We ran binary-encounter-Bethe (BEB) theory on G0W0 levels//ωB97X-D3(BJ) on gaseous SeH(OiPr) (name: hydrido(isopropoxo)selenium) (remark: not checked against measurements) and found that its electron-impact total ionization cross section (TICS) at 10 eV is 0.194 Å², its electron-impact total ionization cross section (TICS) at 12 eV is 0.767 Å², its electron-impact total ionization cross section (TICS) at 15 eV is 2.28 Å², its electron-impact total ionization cross section (TICS) at 20 eV is 5.63 Å², its electron-impact total ionization cross section (TICS) at 30 eV is 10.4 Å² and its electron-impact total ionization cross section (TICS) at 50 eV is 14.3 Å².
We ran binary-encounter-Bethe (BEB) theory on G0W0 levels//ωB97X-D3(BJ) on gaseous WClBr3 (name: tribromochlorotungsten) (remark: not checked against measurements) and found that its electron-impact total ionization cross section (TICS) at 10 eV is 0.340 Å², its electron-impact total ionization cross section (TICS) at 12 eV is 1.08 Å², its electron-impact total ionization cross section (TICS) at 15 eV is 4.53 Å², its electron-impact total ionization cross section (TICS) at 20 eV is 10.1 Å², its electron-impact total ionization cross section (TICS) at 30 eV is 16.6 Å² and its electron-impact total ionization cross section (TICS) at 50 eV is 20.9 Å².
We ran binary-encounter-Bethe (BEB) theory on G0W0 levels//ωB97X-D3(BJ) on gaseous ReOCl2 (name: dichlorooxorhenium) (remark: not checked against measurements) and found that its electron-impact total ionization cross section (TICS) at 10 eV is 0.179 Å², its electron-impact total ionization cross section (TICS) at 12 eV is 0.603 Å², its electron-impact total ionization cross section (TICS) at 15 eV is 1.95 Å², its electron-impact total ionization cross section (TICS) at 20 eV is 5.11 Å², its electron-impact total ionization cross section (TICS) at 30 eV is 9.22 Å² and its electron-impact total ionization cross section (TICS) at 50 eV is 12.5 Å².
We ran binary-encounter-Bethe (BEB) theory on G0W0 levels//ωB97X-D3(BJ) on gaseous 1,3,5-C6H3F3 (name: 1,3,5-trifluorobenzene) (remark: not checked against measurements) and found that its electron-impact total ionization cross section (TICS) at 10 eV is 0.0339 Å², its electron-impact total ionization cross section (TICS) at 12 eV is 0.506 Å², its electron-impact total ionization cross section (TICS) at 15 eV is 1.38 Å², its electron-impact total ionization cross section (TICS) at 20 eV is 3.69 Å², its electron-impact total ionization cross section (TICS) at 30 eV is 8.24 Å² and its electron-impact total ionization cross section (TICS) at 50 eV is 12.8 Å².
When gaseous Ti(MeCp)I3 (name: triiodo(methylcyclopentadienyl)titanium) is calculated with binary-encounter-Bethe (BEB) theory on G0W0 levels//ωB97X-D3(BJ) (remark: not checked against measurements), the electron-impact total ionization cross section (TICS) at 10 eV is 1.01 Å², the electron-impact total ionization cross section (TICS) at 12 eV is 4.52 Å², the electron-impact total ionization cross section (TICS) at 15 eV is 9.98 Å², the electron-impact total ionization cross section (TICS) at 20 eV is 18.0 Å², the electron-impact total ionization cross section (TICS) at 30 eV is 28.2 Å² and the electron-impact total ionization cross section (TICS) at 50 eV is 34.6 Å².
We ran binary-encounter-Bethe (BEB) theory on G0W0 levels//ωB97X-D3(BJ) on gaseous CHBrI2 (name: bromodiiodomethane) (remark: not checked against measurements) and found that its electron-impact total ionization cross section (TICS) at 10 eV is 0.120 Å², its electron-impact total ionization cross section (TICS) at 12 eV is 1.87 Å², its electron-impact total ionization cross section (TICS) at 15 eV is 4.97 Å², its electron-impact total ionization cross section (TICS) at 20 eV is 9.36 Å², its electron-impact total ionization cross section (TICS) at 30 eV is 14.5 Å² and its electron-impact total ionization cross section (TICS) at 50 eV is 17.5 Å².
We ran binary-encounter-Bethe (BEB) theory on G0W0 levels//ωB97X-D3(BJ) on gaseous SiCpF3 (name: (cyclopentadienyl)trifluorosilane) (remark: not checked against measurements) and found that its electron-impact total ionization cross section (TICS) at 10 eV is 0.147 Å², its electron-impact total ionization cross section (TICS) at 12 eV is 0.602 Å², its electron-impact total ionization cross section (TICS) at 15 eV is 1.68 Å², its electron-impact total ionization cross section (TICS) at 20 eV is 4.64 Å², its electron-impact total ionization cross section (TICS) at 30 eV is 10.1 Å² and its electron-impact total ionization cross section (TICS) at 50 eV is 15.1 Å².
We ran binary-encounter-Bethe (BEB) theory on G0W0 levels//ωB97X-D3(BJ) on gaseous SiClI2 (name: chlorodiiodosilyl radical) (remark: not checked against measurements) and found that its electron-impact total ionization cross section (TICS) at 10 eV is 0.201 Å², its electron-impact total ionization cross section (TICS) at 12 eV is 1.67 Å², its electron-impact total ionization cross section (TICS) at 15 eV is 4.83 Å², its electron-impact total ionization cross section (TICS) at 20 eV is 9.38 Å², its electron-impact total ionization cross section (TICS) at 30 eV is 14.6 Å² and its electron-impact total ionization cross section (TICS) at 50 eV is 17.6 Å².